O vacancy with 2 added H atoms near the amorphous Al2O3/amorphous InGaZnO4 interface, 6.4 angstroms inside the InGaZnO4 (amorphous) from interface 1 | r2SCAN (remark: one site in one model; the passivant doesn't stay bonded at the defect; its depth differs with its charge; this method missed its lab check) | O-H bond distance, charge state +4: 1.057 Å | ν̃_harm(O-H), charge state +4: 2005 1/cm | O-H stretching-mode wavenumber including anharmonicity, charge state +4: 1339 1/cm | harmonic O-D bond-stretching wavenumber, charge state q = +4: 1460 1/cm | anharmonic fundamental O–²H stretch wavenumber, charge state +4: 1003 1/cm
an O vacancy with added NH near the interface of amorphous SiO2 on amorphous InGaZnO4 (model 2), 2.3 Å into the amorphous InGaZnO4 from interface 1 | r2SCAN (remark: one site in one model; the passivant doesn't stay bonded at the defect; this method missed its lab check) | O-H bond distance, charge state +3: 0.967 Å | ν̃_harm(O-H), charge state +3: 3695 1/cm | O-H stretching-mode wavenumber including anharmonicity, charge state +3: 3506 1/cm | harmonic O-D bond-stretching wavenumber, charge state q = +3: 2690 1/cm | anharmonic fundamental O–²H stretch wavenumber, charge state +3: 2589 1/cm
substitutional Al on an Ga site with added H near the amorphous HfO2/amorphous InGaZnO4 interface, 1.0 angstroms inside the InGaZnO4 (amorphous) from interface 1 | r2SCAN (remark: one site in one model; this method missed its lab check) | O-H bond distance, charge state +1: 0.992 Å | ν̃_harm(O-H), charge state +1: 3210 1/cm | O-H stretching-mode wavenumber including anharmonicity, charge state +1: 2857 1/cm | harmonic O-D bond-stretching wavenumber, charge state q = +1: 2337 1/cm | anharmonic fundamental O–²H stretch wavenumber, charge state +1: 2154 1/cm